DFT results

## MnIn3Sr2O8 (space group P21)
PBE+U results
a-axis lattice constant: 5.747 Å
b lattice parameter: 9.548 Å
length of lattice vector c: 7.847 Å
∠(a, c) of the conventional cell: 92.60 deg